* Sc4InN3 (P63/mmc, hexagonal): DFT (PBEsol) V/N 13.9 A^3/atom
* RbCeCuTe4 (P4/nmm, tetragonal), (111) surface plane: r2SCAN+rVV10 workfunction 4.21 eV